With harmonic transition-state theory on r²SCAN+rVV10//rev-vdW-DF2, we obtain for the reaction O2* → 2 O* on Si-terminated MnP-type RhSi(011) (axes b < a < c) (remark: the same calculation in rev-vdW-DF2 missed its lab check on barriers; it probably has a faster way to split) a log10 of the forward rate constant in s⁻¹ (200 °C) of 12.8, a log10 of the forward rate constant in s⁻¹ (300 °C) of 12.8, a log10 of the forward rate constant in s⁻¹ (400 °C) of 12.8, a log10 of the backward rate constant in s⁻¹ (300 °C, per site at unit coverages) of -9.4 and a log10 of the reaction probability per collision from the gas (300 °C) of 0.0.